We ran HSE06 on r2SCAN geometries on an In atom (neighbours O at 2.08, 2.19, 2.22, 2.23, 2.25 and 2.61 Å; nearest metal Ga at 3.09 Å; 3.42 Å from the defect) at an O vacancy with one H 2.7 Å away (charge 0; as H on metal; the missing O was bonded to 2 In and 2 Ga; the metals nearest to the vacant site are In at 1.9 Å, Ga at 2.1 Å, In at 2.2 Å, Ga at 2.5 Å and Ga at 3.6 Å) in amorphous In-Ga oxide (In:Ga = 2:1) (remark: not checked against measurements; a learned potential made the glass; this method's Ga and In couplings were 30 to 70% too small in two measured radicals; the isotropic part lacks core polarization; this form is never the stable one in HSE06) and found that its isotropic hyperfine constant A<sub>iso</sub> of ¹¹⁵In is 54.9 MHz, its ¹¹⁵In A-tensor principal value (smallest by absolute value) is 53.0 MHz, its ¹¹⁵In hyperfine coupling tensor principal component (intermediate in magnitude) is 53.2 MHz and its principal hyperfine parameter A<sub>ii</sub> of ¹¹⁵In (largest in magnitude) is 58.6 MHz.

When an In atom (neighbours O at 2.04, 2.10, 2.13, 2.16 and 2.23 Å; nearest metal In at 3.04 Å; 4.28 Å from the defect) at an O vacancy (charge +1; the missing O was bonded to 2 In, 1 Ga and 1 Zn; nearest metals Ga at 2.2 Å, Zn at 2.2 Å, In at 2.4 Å, In at 2.7 Å and In at 3.2 Å) in a-InGaZnO (In:Ga:Zn = 2:1:1) is calculated with r²SCAN (remark: not checked against measurements; a learned potential made the glass; this method's Ga and In couplings were 30 to 70% too small in two measured radicals; the isotropic part lacks core polarization; this form is never the stable one in HSE06), the isotropic hyperfine constant A<sub>iso</sub> of ¹¹⁵In is 50.5 MHz, the ¹¹⁵In A-tensor principal value (smallest by absolute value) is 49.8 MHz, the ¹¹⁵In hyperfine coupling tensor principal component (intermediate in magnitude) is 50.0 MHz and the principal hyperfine parameter A<sub>ii</sub> of ¹¹⁵In (largest in magnitude) is 51.9 MHz.

We ran LAK on r2SCAN geometries on an In atom (neighbours O at 2.12, 2.13, 2.18, 2.19, 2.25 and 2.43 Å; nearest metal Ga at 3.33 Å; 4.85 Å from the defect) at an O vacancy holding one H (charge 0; as H on metal; the missing O was bonded to 3 Ga and 1 Zn; nearest metals Ga at 1.7 Å, Ga at 1.9 Å, Ga at 2.5 Å, Zn at 2.7 Å and Ga at 3.6 Å) in a-InGaZnO (In:Ga:Zn = 1:4:1) (remark: not checked against measurements; a learned potential made the glass; it may ionize in a larger cell; the isotropic part lacks core polarization; this form is never the stable one in HSE06) and found that its isotropic hyperfine constant A<sub>iso</sub> of ¹¹⁵In is 217 MHz, its ¹¹⁵In A-tensor principal value (smallest by absolute value) is 213 MHz, its ¹¹⁵In hyperfine coupling tensor principal component (intermediate in magnitude) is 213 MHz and its principal hyperfine parameter A<sub>ii</sub> of ¹¹⁵In (largest in magnitude) is 226 MHz.

We ran r²SCAN on an In atom (neighbours O at 2.15, 2.16, 2.21, 2.22, 2.26 and 2.31 Å; nearest metal Zn at 2.98 Å; 5.68 Å from the defect) at an O vacancy holding one H (charge 0; as H on metal; the missing O was bonded to 1 In and 3 Zn; nearest metals Zn at 1.9 Å, Zn at 2.2 Å, Zn at 2.2 Å, In at 2.7 Å and Zn at 3.1 Å) in amorphous In-Zn oxide (In:Zn = 1:5) (remark: not checked against measurements; a learned potential made the glass; it may ionize in a larger cell; this method's Ga and In couplings were 30 to 70% too small in two measured radicals; the isotropic part lacks core polarization; this form is never the stable one in HSE06) and found that its isotropic hyperfine constant A<sub>iso</sub> of ¹¹⁵In is 66.5 MHz, its ¹¹⁵In A-tensor principal value (smallest by absolute value) is 66.3 MHz, its ¹¹⁵In hyperfine coupling tensor principal component (intermediate in magnitude) is 66.5 MHz and its principal hyperfine parameter A<sub>ii</sub> of ¹¹⁵In (largest in magnitude) is 66.7 MHz.

When an In atom (neighbours O at 2.05, 2.18, 2.18, 2.18 and 2.41 Å; nearest metal Zn at 3.18 Å; 6.72 Å from the defect) at an O vacancy holding one H (charge 0; as H on metal; the missing O was bonded to 3 In; nearest metals In at 2.1 Å, In at 2.1 Å, In at 2.2 Å, In at 3.1 Å and Zn at 3.5 Å) in amorphous InZnO_x (In/Zn = 5/1) is calculated with HSE06 on r2SCAN geometries (remark: not checked against measurements; a learned potential made the glass; the structure isn't a minimum in HSE06; it may ionize in a larger cell; this method's Ga and In couplings were 30 to 70% too small in two measured radicals; the isotropic part lacks core polarization; this form is never the stable one in HSE06), the isotropic hyperfine constant A<sub>iso</sub> of ¹¹⁵In is 138 MHz, the ¹¹⁵In A-tensor principal value (smallest by absolute value) is 135 MHz, the ¹¹⁵In hyperfine coupling tensor principal component (intermediate in magnitude) is 135 MHz and the principal hyperfine parameter A<sub>ii</sub> of ¹¹⁵In (largest in magnitude) is 142 MHz.

When an In atom (neighbours O at 2.05, 2.14, 2.15, 2.15 and 2.31 Å; nearest metal Zn at 2.97 Å; 2.11 Å from the defect) with the most spin in its sphere at an O vacancy with one H 2.5 Å away (charge 0; as H on metal; the missing O was bonded to 3 In; the metals nearest to the vacant site are In at 2.1 Å, In at 2.1 Å, In at 2.2 Å, Zn at 2.9 Å and Ga at 3.5 Å) in InGaZnO<sub>4</sub> (amorphous, quench rate = 3 K/ps) is calculated with LAK on r2SCAN geometries (remark: not checked against measurements; a learned potential made the glass; it may ionize in a larger cell; the isotropic part lacks core polarization; this form is never the stable one in HSE06), the isotropic hyperfine constant A<sub>iso</sub> of ¹¹⁵In is 1059 MHz, the ¹¹⁵In A-tensor principal value (smallest by absolute value) is 1010 MHz, the ¹¹⁵In hyperfine coupling tensor principal component (intermediate in magnitude) is 1012 MHz and the principal hyperfine parameter A<sub>ii</sub> of ¹¹⁵In (largest in magnitude) is 1155 MHz.

When an In atom (neighbours O at 2.10, 2.13, 2.17, 2.21, 2.24 and 2.53 Å; nearest metal Ga at 3.02 Å; 5.0 Å from the defect) at an O vacancy with one H 3.4 Å away (charge 0; as H on metal; the missing O was bonded to 2 In and 2 Ga; the metals nearest to the vacant site are Ga at 1.9 Å, In at 2.0 Å, Zn at 2.2 Å, Ga at 2.9 Å and Zn at 3.7 Å) in a-InGaZnO (In:Ga:Zn = 3:2:1) is calculated with HSE06 on r2SCAN geometries (remark: not checked against measurements; a learned potential made the glass; this method's Ga and In couplings were 30 to 70% too small in two measured radicals; the isotropic part lacks core polarization; this form is never the stable one in HSE06), the isotropic hyperfine constant A<sub>iso</sub> of ¹¹⁵In is 81.0 MHz, the ¹¹⁵In A-tensor principal value (smallest by absolute value) is 79.3 MHz, the ¹¹⁵In hyperfine coupling tensor principal component (intermediate in magnitude) is 79.5 MHz and the principal hyperfine parameter A<sub>ii</sub> of ¹¹⁵In (largest in magnitude) is 84.2 MHz.

We ran LAK on r2SCAN geometries on an In atom (neighbours O at 2.04, 2.09, 2.13, 2.14 and 2.18 Å; nearest metal Ga at 2.94 Å; 4.82 Å from the defect) at an O vacancy holding one H (charge 0; as H on metal; the missing O was bonded to 2 In and 1 Ga; nearest metals Ga at 2.0 Å, In at 2.0 Å, In at 2.1 Å, In at 3.7 Å and Ga at 3.7 Å) in amorphous InGaO_x (In/Ga = 1/1) (remark: not checked against measurements; a learned potential made the glass; it may ionize in a larger cell; the isotropic part lacks core polarization; this form is never the stable one in HSE06) and found that its isotropic hyperfine constant A<sub>iso</sub> of ¹¹⁵In is 91.0 MHz, its ¹¹⁵In A-tensor principal value (smallest by absolute value) is 89.0 MHz, its ¹¹⁵In hyperfine coupling tensor principal component (intermediate in magnitude) is 90.0 MHz and its principal hyperfine parameter A<sub>ii</sub> of ¹¹⁵In (largest in magnitude) is 93.0 MHz.

We ran LAK on r2SCAN geometries on an In atom (neighbours O at 2.04, 2.08, 2.12, 2.25 and 2.25 Å; nearest metal Zn at 3.03 Å; 4.82 Å from the defect) at an O vacancy holding one H (charge 0; as H on metal; the missing O was bonded to 2 In and 2 Zn; nearest metals In at 1.6 Å, In at 2.1 Å, Zn at 2.3 Å, Zn at 3.1 Å and Zn at 3.5 Å) in a-InGaZnO (In:Ga:Zn = 5:1:6) (remark: not checked against measurements; a learned potential made the glass; it may ionize in a larger cell; the isotropic part lacks core polarization; this form is never the stable one in HSE06) and found that its isotropic hyperfine constant A<sub>iso</sub> of ¹¹⁵In is 76.4 MHz, its ¹¹⁵In A-tensor principal value (smallest by absolute value) is 74.1 MHz, its ¹¹⁵In hyperfine coupling tensor principal component (intermediate in magnitude) is 74.1 MHz and its principal hyperfine parameter A<sub>ii</sub> of ¹¹⁵In (largest in magnitude) is 81.1 MHz.